L10 CoPt (P4/mmm), +1% uniaxial strain along [001] by SevenNet-l3i5 (machine-learned potential) => E_strain 0.720 meV per atom, uniaxial stress σ (positive in tension) 1.714 GPa
LaNRh₂Si₂ (I4/mmm) by vdW-DF3-opt1 => volume 15.8 Å³ per atom
Fe-Co-Pt-Ni compound Fe₂CoPtNi₂ (P4mm), -2.4% biaxial strain in the (110) plane by PBEsol+SOC => net spin moment 1.43 μB/atom
AsCdPSi (I2₁2₁2₁) by r2SCANh => calculated bandgap 1.96 eV
RbMgTlF₄ (rubidium magnesium thallium fluoride) (I4mm), +2.4% biaxial strain in the (001) plane, other dimensions held by PBE0+SOC => calculated direct band gap 5.976 eV
K2CaCl4 (C2/m) by MACE-MPA-0 (machine-learned potential) => modulus of rigidity (Hill average) 6.22 GPa, Young's modulus (Voigt–Reuss–Hill average) 16.59 GPa, Voigt-Reuss-Hill Poisson ratio ν_VRH 0.335, v_L (polycrystal) 3.481 km s⁻¹, speed of sound (shear waves, polycrystal) 1.735 km s⁻¹, Debye temperature from elastic constants 186.8 K
Ta-Nb-V-Al compound TaNb₃V₄Al₄ (Pmm2) by r2SCAN+SOC => density of electronic states g(E) within roughly 0.4 eV on either side of the Fermi level 0.810 states/eV per atom, mixing enthalpy with respect to Imma TaVAl and Imma NbVAl 1.298 meV per atom
Al-Ni-Pt compound AlNi₃Pt₄ (I4/mmm) by PBEsol+DMFT => largest persistent d-electron local moment in the paramagnet 0.373 Bohr magnetons, maximum instantaneous local moment of a d shell 1.065 Bohr magnetons, quasiparticle mass enhancement 1.733
MgY₂ScN (magnesium yttrium scandium nitride) (P4/mmm) by SCAN+rVV10 => volume 21.4 Å³ per atom
Sc₂Hf₂O₇ (scandium hafnium oxide) (C2/m) by TASK => hole conductivity effective mass (directional harmonic mean) 2.176 m_e
BCu₄P (P4/mmm) by r2SCAN => bulk resistivity × MFP, c direction 7.935 10⁻¹⁶ Ω m²
Mg₂ScNbO₆ (magnesium scandium niobium oxide) (R3) by PBEsol => E_form -2.99 eV per atom
Br₂H₄NiO₂ (C2/m) by PBEsol (remark: without LO-TO splitting) => highest Γ-point phonon frequency 3426 cm⁻¹
Rb2NaTa3O9 (P-3m1) by MACE-MPA-0 (machine-learned potential) => modulus of rigidity (Hill average) 113.7 GPa, Young's modulus (Voigt–Reuss–Hill average) 281.5 GPa, C11 326.8 GPa, C12 98.42 GPa, C13 114.1 GPa, C33 307.7 GPa
W-Nb-Mo compound W₄Nb₇Mo (I4/mmm) by PBEsol => density of electronic states g(E) within roughly 0.4 eV on either side of the Fermi level 0.805 states/eV per atom
PdAl2 (Fm-3m) by r2SCAN+SOC => E_form -0.64 eV per atom
W2Cr3Mo (Amm2) by PET-OMat-S (machine-learned potential) => modulus of rigidity (Hill average) 113.1 GPa, Young's modulus (Voigt–Reuss–Hill average) 294.6 GPa, max. Γ phonon freq. (computed cell) 305.5 cm⁻¹, mixing enthalpy with respect to I4/mmm WCr₂ and I4/mmm WMo₂ 32.88 meV per atom, Voigt-Reuss-Hill Poisson ratio ν_VRH 0.302, v_L (polycrystal) 5.689 km s⁻¹
Ca₂Cl₃O₂ (C2/m) by SevenNet-l3i5 (machine-learned potential) => E_form -1.90 eV per atom
B₂BaCdO₆Sr (Cm) by PBEsol => modulus of rigidity (Hill average) 37.64 GPa, Young's modulus (Voigt–Reuss–Hill average) 99.44 GPa, max. Γ phonon freq. (computed cell) 1239 cm⁻¹, mixing enthalpy with respect to C2/m Ba₂CdB₂O₆ and C2/m Sr₂CdB₂O₆ 7.606 meV per atom, Voigt-Reuss-Hill Poisson ratio ν_VRH 0.321, v_L (polycrystal) 5.160 km s⁻¹
Sc-Ta-Ga compound ScTaGa (P4/nmm) by PBEsol => density of electronic states g(E) within roughly 0.4 eV on either side of the Fermi level 0.729 states/eV per atom
ScTi5W2Zn4 (I4/mmm) by PET-OMat-S (machine-learned potential) => incompressibility 112 GPa
SrPd2SiP (I4mm), on the lattice of SrPd2GeP by PBEsol => density of electronic states g(E) within roughly 0.2 eV on either side of the Fermi level 0.452 states/eV per atom
AlIrF₆ (aluminum iridium fluoride) (R-3) by PBEsol => polarization-averaged long-wavelength refractive index 1.668, optical birefringence (extraordinary minus ordinary) 0.043
Bi₃In₄S₄Sb (P1) by rVV10 => E_form -0.37 eV per atom